Simulation summary

Task: estimate the r2SCAN meta-GGA result for Sm6MgGe2S14 [P3].
Answer: optical dielectric constant 6.65, min ω_opt(Γ) 52 cm-1, maximum phonon frequency ω_max at Γ (with NAC) 447 cm-1 and largest principal static dielectric constant 19.4

Task: estimate the r2SCANh result for jeppeite (K2Ti6O13).
Answer: optical dielectric constant 4.50, min ω_opt(Γ) 94 cm-1 and maximum phonon frequency ω_max at Γ (with NAC) 977 cm-1

Task: estimate the HSE06 hybrid DFT result for RaYInO4 [Pca2_1].
Answer: optical dielectric constant 3.90, min ω_opt(Γ) 50 cm-1 and maximum phonon frequency ω_max at Γ (with NAC) 665 cm-1

Task: estimate the r2SCAN0 result for Ba3Dy4O9 [R32].
Answer: optical dielectric constant 3.56, min ω_opt(Γ) 12 cm-1 and maximum phonon frequency ω_max at Γ (with NAC) 691 cm-1